Within hybrid DFT (HSE06), Al on Si's site next to O on N's site in β-Si3N4 (P63/m) (remark: shallow levels aren't counted) is found to have a max. stable charge state of 0 e.

Within r2SCAN with HSE06 band edges, Co_{In} in In2 O7 Ti2 (C2/m) (remark: further charges may be stable) is found to have a photoluminescence linewidth at room temperature for recombination of a valence-band hole with the defect in charge state -1 of 0.57 eV.

A (100) slab of perovskite LiNiH₃ (top layer NiH₂, then LiH) was studied in DFT (r2SCAN), where its workfunction equals 4.4 eV.

Within DFT (r2SCAN), V_{C}[0] in C1 Fe2 (Pnnm) (C-rich) is found to have a formation energy of -0.5 eV.

N_{O} in Cl10 K4 O1 Ru2 (I4/mmm) was studied in r2SCAN+rVV10 with HSE06 band edges, where its number of unpaired electrons (q = 0) equals 1 and its number of unpaired electrons (q = -1) equals 0.00.

Si on Ge's site next to interstitial H in alpha-quartz GeO2 (P3121) was studied in hybrid DFT (HSE06), where its metastable (+1/0) charge transition level above the VBM equals 5.15 eV and its metastable (+1/0) charge transition level below the CBM equals 0.32 eV.

Within r2SCAN with HSE06 band edges, interstitial H in Hf2(CN2)N2 (P-3m1) is found to have a (+1/−1) charge transition level above the VBM of 2.12 eV and a (+1/−1) charge transition level below the CBM of 1.42 eV.

Pd3 S8 V2 (P3̄m1) was studied in r2SCAN+rVV10, where its energy of exfoliation equals 25.7 meV Å⁻², its E_exf equals 90 meV/atom, its ionization potential (IP) of the isolated layer equals 7.15 eV and its 1L electron affinity equals 5.16 eV.

scheelite-type BaMoO₄ was studied in r2SCAN with HSE06 band edges (remark: only lower bounds), where its E_C − E_F at the n-type dopability limit equals 0.04 eV.

Within DFT (r2SCAN), V_{Ta}[0] in In2 Pd9 Ta1 (P4/mmm) (Ta-rich) is found to have a formation energy of 3.7 eV.

Within DFT (r2SCAN), a (001) slab of Ca2 Fe7 O11 (C2/m) (top layer O, then Fe, from the bulk band edges) is found to have an EA of 4.6 eV.

Within r2SCAN+rVV10 with HSE06 band edges, Sb_{Se} in As1 In3 Se3 (Cm) (site 2a: 0.68 0 0.53) (remark: further charges may be stable) is found to have a number of unpaired electrons (q = 0) of 1 and a number of unpaired electrons (q = -1) of 0.00.

Ca1 Rh1 Y1 (I4mm) was studied in r2SCAN+rVV10, where its rhodium site moment equals 0.08 μB.

Ag vacancy in NaAgZnF4 (Imma) was studied in r2SCAN with HSE06 band edges (remark: further charges may be stable), where its ZPL of the conduction-band-to-defect transition (initial charge state 0) equals 1.99 eV, its Franck–Condon shift for electron capture at charge 0 equals 1.29 eV, its ⟨ħω⟩ (e⁻ capture, initial q = 0) equals 50 meV, its lower limit on the Huang–Rhys factor for electron capture by a center of charge 0 equals 25.6, its classical ΔE_b for nonradiative electron capture at charge 0 equals 0.10 eV and its vertical emission energy for radiative electron capture by the 0 state equals 0.70 eV.

Within hybrid DFT (HSE06), a (001) slab of Ag1 Au1 F4 (I4/mcm) (top layer a half-occupied layer of Au, then 2 F, from the bulk band edges) is found to have an EA of 5.9 eV.

Within DD-RSH-CAM, Te vacancy in MgHg2Te3 (Cc) (site 4a at 0.37 0.08 0.13) (remark: further charges may be stable) is found to have a (+2/0) charge transition level above the VBM of 0.79 eV and a (+2/0) charge transition level below the CBM of 0.56 eV.